Calculated properties

1. alpha-quartz SiO₂ (P3₂21, trigonal), substitutional boron on the silicon site paired with substitutional magnesium on the silicon site, charge -1, C1 symmetry, local vibrational mode: the highest of 4: r2SCAN mode kinetic energy fraction on the defect B 0.55, proportion of the vibrational mode's kinetic energy carried by an O neighbour 1.36 Å away from the B of the defect (greater share of 2 such neighbours) 0.26, fraction of the mode's kinetic energy on an O atom 1.36 Å from the defect's B (smaller fraction of 2 such atoms) 0.09, inclination to the c axis of the motion of the boron atom in the defect 51 deg
2. Rh (Fm3̄m, cubic), unsupported (111) film with a thickness of 1.1 nm, made, 5-layer slab at 300 K, current in the [12̄1] direction: PBEsol + non-self-consistent spin-orbit coupling on rescaled r²SCAN geometries (remark: not checked against measurements; functionals differ widely on its moments) width-normalized ballistic conductance at ΔEF = -0.2 eV 26.8 G₀/nm, width-normalized ballistic conductance at ΔEF = -0.1 eV 25.7 G₀/nm, width-normalized ballistic conductance at ΔEF = +0.1 eV 25.0 G₀/nm, width-normalized ballistic conductance at ΔEF = +0.2 eV 24.7 G₀/nm
3. α-Al₂O₃(0001) (hydroxylated, bridging OH: 15.3 nm⁻²), band of the bend of OH bonded to two Al and Hf (mixed with the rock of CH3 bonded to O; the highest in wavenumber of 3 such; one mode per cell) at the reacting site after the step O-H* + Hf(MeCp)2Me(OMe) → O-Hf(MeCp)2(OMe)* + CH4, supercell cross-section 1.4 nm²: PBEsol (remark: not checked against measurements; the product may have lower forms; rough, from few k-points) IR intensity per cell summed over both in-plane directions 32 km/mol
4. the reaction Sc(Me-amd)Cp2* → ScCp2* + Me-amd* on Al/Sc-terminated Al3Sc(111), Me-amd: N,N'-dimethylacetamidinate: harmonic transition-state theory on rev-vdW-DF2 (remark: this method missed its lab check on barriers; only an estimate, as no saddle converged) log10 of the forward rate constant in s⁻¹ at 200 °C 10.0, log10 of the forward rate constant in s⁻¹ at 300 °C 10.4, log10 of the forward rate constant in s⁻¹ at 400 °C 10.7, log₁₀(k_−1/s⁻¹), reverse step, per site with θ = 1 for each reacting adsorbate, T = 300 °C 7.3, log10 of the reaction probability per incident gas molecule at 300 °C 0.0